First-principles data

1. Ta2NbNi3Al6 [Cm]: LAK D(E) averaged from about 0.4 eV below to about 0.4 eV above EF 0.579 states/eV per atom
2. Np2Se5(001) [P42/nmc], 10.3-Å-thick slab: r2SCAN meta-GGA vacuum work function 4.72 eV
3. Ba3IrO7 [P4/mbm], (100) surface, 3.9 Å film: r2SCAN meta-GGA D(E) averaged from about 0.2 eV below to about 0.2 eV above EF 0.374 states/eV per atom, spin polarization near EF 95.89 %
4. Sr4Cu2Al3 [C2/m]: BEEF-vdW (remark: doubtful: it includes the strain energy of another functional's geometry) formation energy from the elements -0.14 eV per atom
5. BaPdAg2(11-20) [R-3m], 6.9-Å-thick slab: PET-MAD-S 1.6 (machine-learned potential) specific surface energy 0.86 J/m^2
6. Mg3Ni2In2 [R-3m], neutral Ni-on-Mg antisite defect (Ni_Mg) (14-fold site), 28-atom supercell, elemental reference states: optPBE-vdW defect formation enthalpy ΔHf 0.24 eV
7. GeSiCSn [Pm], neutral Sn-site vacancy (V_Sn) (site 2 of 2), 32-atom supercell, elemental reference states: HSE06 hybrid DFT (remark: doubtful: it includes the strain energy of another functional's geometry) defect formation enthalpy ΔHf 0.89 eV
8. Co2Pt2NiAl, (010) film, about 7 Å thick (on the ordered crystal's own axes): DFT-LDA magnetic moment per atom 0.63 μB/atom
9. La2RhBi4 [P-4m2], neutral Bi-site vacancy (V_Bi) (site 3 of 3), 28-atom supercell, elemental reference states: DFT (PBEsol) defect formation enthalpy ΔHf 2.09 eV
10. Cu2ZnSnS3Se [P1], As incorporated on the S sublattice (As_S) (site 2 of 3), substitution level 1/12: HSE06 hybrid DFT substitution energy 1.81 eV
11. Ca3LaGe2(110) [Pmc21], 12.7-Å-thick slab: HSE06 hybrid DFT D(E) averaged from about 0.2 eV below to about 0.2 eV above EF 0.363 states/eV per atom
12. PtAg5, thin film exposing the (10-10) face, t_film ≈ 13 Å, surface ∥ parent {11-20}_hex, Cu replacing the outermost Ag: HISS D(E) averaged from about 0.2 eV below to about 0.2 eV above EF 0.226 states/eV per atom
13. TiWCu [P4/nmm]: AM05 D(E) averaged from about 0.4 eV below to about 0.4 eV above EF 0.542 states/eV per atom
14. MgZn2Te3 [P21], Cd incorporated on the Zn sublattice (Cd_Zn) (site 1 of 2), substitution level 1/8: r2SCAN meta-GGA cell parameter a 6.272 Å, unit-cell parameter b 6.264 Å, lattice parameter c 9.917 Å, avg. dopant–NN distance (4 neighbors) 2.810 Å, per-atom volume change ΔV/V0 1.776 %
15. Sb2S2Te [R3m]: HSE06+D3(BJ) (remark: doubtful: it includes the strain energy of another functional's geometry) formation energy from the elements -0.24 eV per atom
16. Sr2Pt2In [C2/c], (010) surface, 8.9 Å film: GAM vacuum work function 3.10 eV
17. Ni2CuSn4 [R-3m]: PET-OMat-S (machine-learned potential) bulk elastic modulus 86 GPa
18. Ni3B(100) [Cmcm], 5.4-Å-thick slab: HSEsol vacuum work function 5.01 eV
19. SrIn8(100) [I4/mmm], 19.6-Å-thick slab: DFT-LDA (remark: doubtful: it includes the strain energy of another functional's geometry) specific surface energy 0.49 J/m^2
20. Ru2Co4NiPtAl8 [I4/mmm]: r2SCAN meta-GGA polycrystalline longitudinal elastic wave velocity vl 6.757 km/s, polycrystalline transverse sound velocity 3.826 km/s, Debye temperature from elastic wave velocities 548.7 K
21. YHfGe [P4/nmm], neutral Hf-site vacancy (V_Hf), 24-atom supercell, elemental reference states: HSE06 hybrid DFT (remark: doubtful: it includes the strain energy of another functional's geometry) defect formation enthalpy ΔHf 1.76 eV
22. ordered Mg0.5Hg0.5Te(100) [Pmn21], 6.9-Å-thick slab: HISS+SOC theoretical bandgap energy 2.36 eV
23. YSc4AlN6 [Pmmm], In substituting for Sc (site 1 of 2), 1 in 8: r2SCAN meta-GGA theoretical width of the largest electronic gap close to EF 0.907 eV, theoretical gap between the highest occupied and lowest unoccupied levels 0.907 eV
24. VCo2Ga3 [P4/mmm]: DFT (PBEsol) min. optical phonon freq. at Γ (imag. as negative) 117.7 cm^-1